Cu (space group Fm3̄m), cleavage fracture on a (111) plane decorated with Mn_Cu substitutional defects, Mn areal density 4.52 nm⁻², i.e. 1 per 4 in-plane primitive cells, uncharged cell, interlayer spacing 2.06 Å at the cut / r²SCAN+rVV10 on r²SCAN geometries (remark: not checked against measurements) / change in unrelaxed cleavage energy per Mn atom with respect to the pristine crystal: -0.14 eV / rigid-block cohesive strength estimated at the separation of maximum traction in r2SCAN: 23.3 GPa / relative shift of the maximum traction from the pure-crystal value, estimated at the opening of maximum traction in r2SCAN: -3.0 %